Simulation summary

According to WC, a (10-10)-oriented Sn3CdSe4 surface in R-3m (3.6 Å slab) (remark: doubtful: it includes the strain energy of another functional's geometry) has a specific surface energy of 0.47 J m-2.

At the HSE06 level, the (110) surface of Zr3RuO in Cmcm (6.3 Å film) (remark: doubtful: it includes the strain energy of another functional's geometry) shows a specific surface energy of 1.83 J m-2.

According to HSE06, the (010) surface of La2GaAl5 in Amm2 (6.6 Å film) (remark: doubtful: it includes the strain energy of another functional's geometry) has a specific surface energy of 1.25 J m-2.

At the r2SCAN level, a (100)-oriented perovskite CoNaF3 surface (11.2 Å slab) (remark: not the ground state) shows a specific surface energy of 0.65 J m-2.

According to PBEsol+D3(BJ), a (100)-oriented ordered In0.4Al0.6P surface in C2 (4.4 Å slab) (remark: doubtful: it includes the strain energy of another functional's geometry) has a specific surface energy of 1.55 J m-2.

According to MS-PBEl, a (11-20)-oriented PdCaSeO6 surface in P312 (10.0 Å slab) (remark: doubtful: it includes the strain energy of another functional's geometry) has a specific surface energy of 1.21 J m-2.

At the LDA level, a (010)-oriented Al3Zn surface in C2/m (8.4 Å slab) (remark: doubtful: it includes the strain energy of another functional's geometry) shows a specific surface energy of 1.07 J m-2.

According to r²SCAN+D3(BJ)-ATM, the (010) surface of Ba6NO3F2 in C2/m (17.6 Å film) has a specific surface energy of 0.54 J m-2.

According to PBEsol, a (100)-oriented NiCoLaP2 surface in I-4m2 (7.6 Å slab) has a specific surface energy of 1.27 J m-2.

According to PBEsol, a (110)-oriented AlRu3Nb2 surface in P4/mmm (4.4 Å slab) has a specific surface energy of 2.32 J m-2.

At the PET-OMat-S (machine-learned potential) level, a (10-10)-oriented Ni3MnMg2 surface in P63/mmc (8.4 Å slab) shows a specific surface energy of 1.55 J m-2.

According to HSE06, a (110)-oriented Ni4Rh surface in I4/m (4.0 Å slab) (remark: doubtful: it includes the strain energy of another functional's geometry) has a specific surface energy of 1.78 J m-2.

At the AM05 level, the (11-20) surface of Co2AuCu3Sn6 in P312 (3.5 Å film) (remark: doubtful: it includes the strain energy of another functional's geometry) shows a specific surface energy of 1.01 J m-2.

At the r2SCAN level, a (100)-oriented HfSr2S4 surface in Pbam (18.2 Å slab) shows a specific surface energy of 0.91 J m-2.

According to PET-OMAD-S (machine-learned potential), a (100)-oriented SnHf8 surface in I4/mmm (9.5 Å slab) has a specific surface energy of 2.05 J m-2.

At the PBEsol level, a (11-20)-oriented ordered ScTe0.5Se0.5 surface in P63/mmc (3.9 Å slab) shows a specific surface energy of 0.72 J m-2.